Relaxed structures from a DFT study of CH3 adsorbed on Si-terminated IrSi(011) (axes b < a < c) precovered with 8.9 Cl per nm²

They can include metastable forms and reference structures, such as a clean host or a free molecule. Learned potentials proposed many of the starting structures, and made any amorphous part.

A slab (CCl14H3Ir48Si48), relaxed in rev-vdW-DF2 with the first 48 atoms held:
114
Lattice="13.176 0 0 -5.5698 11.9409 0 0 0 22.5" pbc="T T F"
Si 6.923 2.416 6
Si -0.296 2.818 6
Si 2.237 5.401 6
Si 8.194 5.803 6
Si -2.449 8.386 6
Si 3.507 8.788 6
Si 6.04 11.371 6
Si -1.179 11.774 6
Ir 0.398 0.6 6.788
Ir 4.62 2.107 6.788
Ir 8.888 3.585 6.788
Ir -0.066 5.092 6.788
Ir 4.201 6.571 6.788
Ir 8.423 8.078 6.788
Ir -0.485 9.556 6.788
Ir 3.737 11.063 6.788
Ir 6.696 0.194 7.05
Ir 10.963 1.672 7.05
Ir 2.009 3.179 7.05
Ir 6.277 4.657 7.05
Ir -2.677 6.164 7.05
Ir 1.59 7.643 7.05
Ir 5.812 9.15 7.05
Ir -3.096 10.628 7.05
Si 2.703 0.961 7.837
Si 8.66 1.364 7.837
Si 11.193 3.947 7.837
Si 3.973 4.349 7.837
Si 6.506 6.932 7.837
Si -0.713 7.334 7.837
Si 1.82 9.917 7.837
Si 7.777 10.319 7.837
Si 12.434 0.724 8.916
Si 5.215 1.126 8.916
Si 7.747 3.709 8.916
Si 0.528 4.111 8.916
Si 3.061 6.694 8.916
Si 9.018 7.096 8.916
Si -1.625 9.68 8.916
Si 4.331 10.082 8.916
Ir 10.131 0.415 9.704
Ir 1.222 1.894 9.704
Ir 5.444 3.401 9.704
Ir 9.712 4.879 9.704
Ir 0.758 6.386 9.704
Ir 5.025 7.864 9.704
Ir -3.929 9.371 9.704
Ir 0.339 10.849 9.704
Ir -1.362 2.988 9.893
Ir 6.649 10.459 9.948
Ir 3.324 0.008 9.98
Ir 7.529 1.529 9.998
Ir 2.843 4.497 9.962
Ir 7.121 5.971 9.964
Ir -1.834 7.484 9.971
Ir 2.44 8.969 10.008
Si 9.549 2.654 10.726
Si 3.498 2.296 10.781
Si -1.173 5.257 10.765
Si 4.839 5.634 10.771
Si 7.322 8.255 10.76
Si 0.158 8.622 10.778
Si 2.622 11.273 10.759
Si -4.527 11.602 10.754
Si 6.067 2.49 11.836
Si 8.648 5.054 11.835
Si 1.389 5.494 11.829
Si 3.942 8.039 11.829
Si -3.271 8.477 11.825
Si -0.711 11.063 11.84
Si 0.128 2.094 11.861
Si 5.222 11.471 11.861
Ir 10.995 1.823 12.486
Ir 2.078 3.295 12.599
Ir 6.342 4.759 12.582
Ir -2.602 6.271 12.569
Ir 1.655 7.732 12.628
Ir 5.902 9.247 12.558
Ir -3.018 10.739 12.607
Ir 6.79 0.299 12.652
Ir 4.152 1.368 12.847
Ir 8.399 2.835 12.79
Ir -0.541 4.35 12.838
Ir 3.743 5.84 12.844
Ir 7.975 7.327 12.82
Ir -0.941 8.834 12.839
Ir 3.278 10.266 12.768
Ir 7.511 11.808 12.751
Si 9.127 0.651 13.62
Si 8.109 9.606 13.636
Si 1.869 0.949 13.668
Si 4.284 3.637 13.7
Si -0.393 6.623 13.681
Si 5.749 6.913 13.683
Si 1.059 9.924 13.69
Si 10.441 3.843 13.758
Cl 0.831 3.624 14.729
Cl 7.175 3.757 14.692
Cl 9.362 6.54 14.711
Cl 2.492 6.772 14.739
Cl 4.667 9.58 14.675
Cl -2.204 9.774 14.724
Cl 5.558 0.661 14.752
C 10.527 3.784 15.633
Cl 9.232 0.628 15.691
Cl 1.909 0.841 15.737
Cl 5.841 6.81 15.749
Cl 7.911 9.713 15.693
Cl 4.162 3.664 15.766
Cl -0.516 6.689 15.757
Cl 1.176 9.829 15.755
H 11.085 2.866 15.88
H -2.1 4.651 16.02
H 9.534 3.736 16.096

A slab (CCl14H3Ir48Si48), relaxed in rev-vdW-DF2 with the first 48 atoms held:
114
Lattice="13.176 0 0 -5.5698 11.9409 0 0 0 22.5" pbc="T T F"
Si 6.923 2.416 6
Si -0.296 2.818 6
Si 2.237 5.401 6
Si 8.194 5.803 6
Si -2.449 8.386 6
Si 3.507 8.788 6
Si 6.04 11.371 6
Si -1.179 11.774 6
Ir 0.398 0.6 6.788
Ir 4.62 2.107 6.788
Ir 8.888 3.585 6.788
Ir -0.066 5.092 6.788
Ir 4.201 6.571 6.788
Ir 8.423 8.078 6.788
Ir -0.485 9.556 6.788
Ir 3.737 11.063 6.788
Ir 6.696 0.194 7.05
Ir 10.963 1.672 7.05
Ir 2.009 3.179 7.05
Ir 6.277 4.657 7.05
Ir -2.677 6.164 7.05
Ir 1.59 7.643 7.05
Ir 5.812 9.15 7.05
Ir -3.096 10.628 7.05
Si 2.703 0.961 7.837
Si 8.66 1.364 7.837
Si 11.193 3.947 7.837
Si 3.973 4.349 7.837
Si 6.506 6.932 7.837
Si -0.713 7.334 7.837
Si 1.82 9.917 7.837
Si 7.777 10.319 7.837
Si 12.434 0.724 8.916
Si 5.215 1.126 8.916
Si 7.747 3.709 8.916
Si 0.528 4.111 8.916
Si 3.061 6.694 8.916
Si 9.018 7.096 8.916
Si -1.625 9.68 8.916
Si 4.331 10.082 8.916
Ir 10.131 0.415 9.704
Ir 1.222 1.894 9.704
Ir 5.444 3.401 9.704
Ir 9.712 4.879 9.704
Ir 0.758 6.386 9.704
Ir 5.025 7.864 9.704
Ir -3.929 9.371 9.704
Ir 0.339 10.849 9.704
Ir 2.426 8.955 9.946
Ir 6.646 10.474 9.892
Ir 3.313 0.013 9.985
Ir 7.531 1.523 9.974
Ir -1.373 2.983 9.958
Ir 2.852 4.512 10.008
Ir 7.133 5.976 9.987
Ir -1.841 7.486 9.972
Si 7.3 8.278 10.731
Si 3.502 2.305 10.78
Si 9.529 2.65 10.781
Si -1.186 5.271 10.775
Si 4.865 5.648 10.758
Si 0.147 8.632 10.759
Si 2.617 11.251 10.752
Si -4.558 11.609 10.773
Si 0.153 2.101 11.828
Si 6.072 2.546 11.847
Si 8.627 5.069 11.836
Si 1.378 5.478 11.829
Si -3.307 8.482 11.829
Si -0.749 11.064 11.825
Si 3.948 8.088 11.862
Si 5.211 11.459 11.861
Ir 5.935 9.252 12.496
Ir 6.77 0.31 12.596
Ir 11.043 1.794 12.598
Ir 2.074 3.28 12.63
Ir 6.339 4.797 12.633
Ir -2.617 6.272 12.598
Ir 1.646 7.765 12.553
Ir -3.032 10.736 12.596
Ir 3.289 10.309 12.749
Ir 4.159 1.374 12.825
Ir 8.418 2.853 12.845
Ir -0.532 4.378 12.849
Ir 3.678 5.809 12.767
Ir 7.952 7.341 12.812
Ir -0.969 8.829 12.823
Ir 7.54 11.82 12.852
Si 5.66 7.049 13.62
Si 1.047 9.914 13.632
Si 9.003 0.609 13.665
Si 1.934 0.962 13.694
Si 10.411 3.939 13.701
Si -0.406 6.641 13.694
Si 8.025 9.614 13.698
Si 4.31 3.659 13.751
Cl 5.55 0.632 14.716
Cl 11.856 0.818 14.729
Cl 0.826 3.611 14.744
Cl 9.307 6.616 14.705
Cl 2.459 6.759 14.673
Cl -2.219 9.769 14.716
Cl 7.159 3.832 14.75
C 4.224 3.727 15.629
Cl 8.879 0.603 15.732
Cl 5.577 7.173 15.687
Cl 1.236 9.779 15.688
Cl 2.05 0.858 15.765
Cl 10.484 3.836 15.767
Cl -0.538 6.683 15.76
Cl 7.931 9.653 15.762
H 3.162 3.789 15.91
H 4.739 4.623 15.996
H 4.665 2.835 16.09

A slab (CCl14H3Ir48Si48), relaxed in rev-vdW-DF2 with the first 48 atoms held:
114
Lattice="13.176 0 0 -5.5698 11.9409 0 0 0 22.5" pbc="T T F"
Si 6.923 2.416 6
Si -0.296 2.818 6
Si 2.237 5.401 6
Si 8.194 5.803 6
Si -2.449 8.386 6
Si 3.507 8.788 6
Si 6.04 11.371 6
Si -1.179 11.774 6
Ir 0.398 0.6 6.788
Ir 4.62 2.107 6.788
Ir 8.888 3.585 6.788
Ir -0.066 5.092 6.788
Ir 4.201 6.571 6.788
Ir 8.423 8.078 6.788
Ir -0.485 9.556 6.788
Ir 3.737 11.063 6.788
Ir 6.696 0.194 7.05
Ir 10.963 1.672 7.05
Ir 2.009 3.179 7.05
Ir 6.277 4.657 7.05
Ir -2.677 6.164 7.05
Ir 1.59 7.643 7.05
Ir 5.812 9.15 7.05
Ir -3.096 10.628 7.05
Si 2.703 0.961 7.837
Si 8.66 1.364 7.837
Si 11.193 3.947 7.837
Si 3.973 4.349 7.837
Si 6.506 6.932 7.837
Si -0.713 7.334 7.837
Si 1.82 9.917 7.837
Si 7.777 10.319 7.837
Si 12.434 0.724 8.916
Si 5.215 1.126 8.916
Si 7.747 3.709 8.916
Si 0.528 4.111 8.916
Si 3.061 6.694 8.916
Si 9.018 7.096 8.916
Si -1.625 9.68 8.916
Si 4.331 10.082 8.916
Ir 10.131 0.415 9.704
Ir 1.222 1.894 9.704
Ir 5.444 3.401 9.704
Ir 9.712 4.879 9.704
Ir 0.758 6.386 9.704
Ir 5.025 7.864 9.704
Ir -3.929 9.371 9.704
Ir 0.339 10.849 9.704
Ir 3.323 0.001 9.89
Ir -1.367 2.979 9.95
Ir 7.112 5.963 9.942
Ir 7.531 1.517 9.995
Ir 2.851 4.505 9.998
Ir -1.848 7.466 9.951
Ir 2.434 8.96 9.969
Ir 6.648 10.476 10.015
Si 9.537 2.666 10.739
Si -1.18 5.268 10.745
Si 4.852 5.648 10.747
Si 0.15 8.615 10.743
Si -4.508 11.607 10.72
Si 3.506 2.27 10.767
Si 7.311 8.249 10.777
Si 2.61 11.244 10.784
Si 0.132 2.084 11.824
Si 6.052 2.499 11.831
Si 8.623 5.099 11.835
Si 1.385 5.487 11.829
Si 3.958 8.087 11.832
Si 5.167 11.445 11.837
Si -3.274 8.477 11.874
Si -0.769 11.039 11.863
Ir -3.075 10.784 12.493
Ir 6.735 0.288 12.612
Ir 11.009 1.792 12.563
Ir 2.05 3.267 12.607
Ir 6.337 4.785 12.566
Ir 1.66 7.759 12.591
Ir -2.661 6.26 12.696
Ir -0.999 8.801 12.738
Ir 5.872 9.251 12.676
Ir 4.148 1.382 12.843
Ir 8.361 2.819 12.762
Ir -0.536 4.368 12.81
Ir 3.702 5.817 12.789
Ir 7.967 7.349 12.807
Ir 7.481 11.785 12.771
Ir 3.257 10.338 12.854
Si 10.376 3.964 13.635
Si 5.712 6.939 13.644
Si 8.224 9.629 13.637
Si 8.956 0.664 13.687
Si 1.93 0.887 13.675
Si 4.276 3.646 13.685
Si -0.396 6.624 13.657
Si 0.967 9.9 13.661
C 9.721 6.786 14.637
Cl 5.522 0.648 14.735
Cl 11.865 0.808 14.671
Cl 0.843 3.619 14.718
Cl 7.213 3.854 14.685
Cl 2.523 6.812 14.692
H 8.595 6.752 14.738
Cl 4.667 9.638 14.767
H -3.107 7.78 14.924
H 10.044 6.056 15.385
Cl 1.988 0.815 15.738
Cl 4.178 3.686 15.749
Cl 10.445 3.774 15.707
Cl -0.464 6.684 15.729
Cl 5.838 6.819 15.712
Cl 8.269 9.612 15.709
Cl 0.999 9.79 15.729
Cl 8.836 0.701 15.75

A slab (CCl14H3Ir48Si48), relaxed in rev-vdW-DF2 with the first 48 atoms held:
114
Lattice="13.176 0 0 -5.5698 11.9409 0 0 0 22.5" pbc="T T F"
Si 6.923 2.416 6
Si -0.296 2.818 6
Si 2.237 5.401 6
Si 8.194 5.803 6
Si -2.449 8.386 6
Si 3.507 8.788 6
Si 6.04 11.371 6
Si -1.179 11.774 6
Ir 0.398 0.6 6.788
Ir 4.62 2.107 6.788
Ir 8.888 3.585 6.788
Ir -0.066 5.092 6.788
Ir 4.201 6.571 6.788
Ir 8.423 8.078 6.788
Ir -0.485 9.556 6.788
Ir 3.737 11.063 6.788
Ir 6.696 0.194 7.05
Ir 10.963 1.672 7.05
Ir 2.009 3.179 7.05
Ir 6.277 4.657 7.05
Ir -2.677 6.164 7.05
Ir 1.59 7.643 7.05
Ir 5.812 9.15 7.05
Ir -3.096 10.628 7.05
Si 2.703 0.961 7.837
Si 8.66 1.364 7.837
Si 11.193 3.947 7.837
Si 3.973 4.349 7.837
Si 6.506 6.932 7.837
Si -0.713 7.334 7.837
Si 1.82 9.917 7.837
Si 7.777 10.319 7.837
Si 12.434 0.724 8.916
Si 5.215 1.126 8.916
Si 7.747 3.709 8.916
Si 0.528 4.111 8.916
Si 3.061 6.694 8.916
Si 9.018 7.096 8.916
Si -1.625 9.68 8.916
Si 4.331 10.082 8.916
Ir 10.131 0.415 9.704
Ir 1.222 1.894 9.704
Ir 5.444 3.401 9.704
Ir 9.712 4.879 9.704
Ir 0.758 6.386 9.704
Ir 5.025 7.864 9.704
Ir -3.929 9.371 9.704
Ir 0.339 10.849 9.704
Ir -1.371 2.975 9.939
Ir 2.427 8.958 9.941
Ir 6.645 10.465 9.896
Ir 3.307 0.004 9.962
Ir 7.535 1.529 10.011
Ir 2.848 4.509 10.012
Ir 7.121 5.964 9.951
Ir -1.839 7.484 10.004
Si 4.859 5.655 10.746
Si 0.152 8.638 10.741
Si 3.492 2.291 10.784
Si 9.543 2.665 10.753
Si -1.19 5.261 10.763
Si 7.293 8.256 10.762
Si 2.613 11.249 10.753
Si -4.564 11.612 10.763
Si 0.144 2.114 11.825
Si 6.058 2.534 11.843
Si 8.617 5.09 11.839
Si 1.36 5.484 11.828
Si -3.321 8.468 11.845
Si -0.764 11.07 11.82
Si 3.947 8.103 11.855
Si 5.203 11.463 11.86
Ir 1.637 7.781 12.533
Ir 5.922 9.268 12.534
Ir 6.735 0.29 12.627
Ir 11.032 1.815 12.57
Ir 2.047 3.289 12.647
Ir 6.327 4.818 12.61
Ir -3.042 10.76 12.581
Ir -2.704 6.25 12.743
Ir 8.358 2.81 12.778
Ir -0.543 4.411 12.85
Ir 3.657 5.821 12.753
Ir 7.954 7.371 12.847
Ir -1.025 8.792 12.78
Ir 3.284 10.32 12.751
Ir 7.52 11.826 12.839
Ir 4.152 1.412 12.852
Si 5.641 7.055 13.612
Si 1.023 9.914 13.602
Si 8.988 0.614 13.661
Si 1.914 0.973 13.695
Si 4.295 3.682 13.688
Si 10.369 3.956 13.661
Si -0.437 6.646 13.709
Si 8.034 9.641 13.689
C 9.534 6.72 14.627
Cl 5.559 0.691 14.742
Cl 11.844 0.838 14.708
Cl 7.238 3.9 14.712
Cl 2.45 6.796 14.653
H 8.387 6.755 14.691
Cl -2.143 9.86 14.695
Cl 0.826 3.641 14.753
H -3.252 7.661 15.016
H 9.712 5.915 15.348
Cl 8.873 0.603 15.727
Cl 10.451 3.754 15.734
Cl 5.568 7.134 15.68
Cl 1.189 9.785 15.66
Cl 2.006 0.856 15.761
Cl 4.203 3.746 15.753
Cl -0.517 6.696 15.782
Cl 7.97 9.652 15.759
